| Formula | Symmetry | Case | Functional | Remark | Result |
|---|---|---|---|---|---|
| gas-phase reaction SiH3Me + NH3 → SiH2Me(NH2) + H2 | - | - | ωB97M-V//PBE0-D3(BJ) | - | ΔH_rxn at 298 K -37.4 kJ/mol; Gibbs energy change on reaction at 298 K and 1 bar -34 kJ/mol; Gibbs energy change on reaction at 500 K and 1 bar -33 kJ/mol; Gibbs energy change on reaction at 700 K and 1 bar -34 kJ/mol |
| neutral Br atom interacting with a neutral Ag atom in vacuum | - | lowest state found, classical two-body scattering using the repulsive portion of V(R), COM collision energy | scalar-relativistic CCSD(T) | not checked against measurements | elastic momentum-transfer cross section Qm at 100 eV 4.57 Å²; elastic momentum-transfer cross section Qm at 300 eV 2.98 Å²; elastic momentum-transfer cross section Qm at 1000 eV 1.68 Å²; elastic momentum-transfer cross section Qm at 3000 eV 0.875 Å² |
| marcasite-type cobalt diantimonide | - | DFT-r2SCAN optimised structure, c0 < a0 < b0 | HSE | - | mean Fermi velocity vF 8.05 ×10⁵ m/s |
| clean (001)-oriented monoclinic HfO2 surface | - | Cl atom (in Cl3Ti; bonded to Ti, and to Hf of the surface) of reacted TiCl4 (split into Cl3Ti (on Hf and O) and Cl (on Hf)), adsorption density 0.95 nm⁻² | r2SCAN+rVV10 | the surface is metastable, as it has a lower form; other products may be lower | d_Cl-Ti 2.32 Å; adsorbate–substrate bond distance d(Cl–Hf) 2.80 Å; perpendicular height above the outermost heavy atom of the adsorbate-free substrate 1.5 Å |
| RuSi | Pm-3m | interstitial O, another low site, O next to 2 Si and 2 Ru, 1.60 Å from the nearest ideal Si site | r²SCAN | - | lowest of the three local vibrational mode energies of O (host atoms fixed) 55 meV; intermediate ħω of the three localized O modes in a rigid host lattice 68 meV; highest O vibrational frequency ħω in the rigid-lattice approximation 78 meV |
| amorphous In-Ga mixed oxide with a molar In-to-Ga ratio of 3:1 | - | O atom (bonded to 3 In at 2.13 to 2.20 Å), undefected host, quenched structure no. 4 | LAK on r2SCAN geometries | such values missed their lab check; a learned potential made the glass | ¹⁷O quadrupole coupling C_Q (eQV_zz/h) -3.30 MHz |
| clean Ru(0001) surface | - | reaction [C6H15O3Si]* + Ru(EtCp)(dmpd) → dmpd* + [C6H15O3Si]Ru(EtCp)* (Ru(EtCp)(dmpd) = (2,4-dimethylpentadienyl)(ethylcyclopentadienyl)ruthenium) at a full inhibitor layer of trimethoxy(propyl)silane (bound by Si(nPr)(OMe)3 → SiC6H15O3* + ½ H2; 1.9 per nm²), 1.57 nm² supercell, gas pressure 10 Pa | transition-state theory on r2SCAN+rVV10 | not checked against measurements; from a constrained structure, not a true saddle; with estimated vibrations | log10(ν / s⁻¹) of the reaction out of the adsorbed state at 250 °C 14.0; log k (base 10, k in s⁻¹) for the surface reaction from the adsorbed state at 250 °C -24.6 |
| adsorbed Au cluster of size n = 5 on Pt(111) | - | lowest-energy structure found, unreacted with the surface | RPBE | the same calculation in r2SCAN+rVV10 missed its lab check; a larger cell may hold a lower, longer shape | binding energy per atom relative to isolated adatoms (positive = bound) 0.11 eV; energy required to detach a single atom from the cluster onto the bare surface as an isolated adatom 0.23 eV; excess energy per atom relative to the bulk metal 0.03 eV; Eb = (E_slab + n E_atom − E_cluster/slab)/n 2.43 eV; E_frag (3 + 2 atoms, fragments adsorbed) 0.33 eV |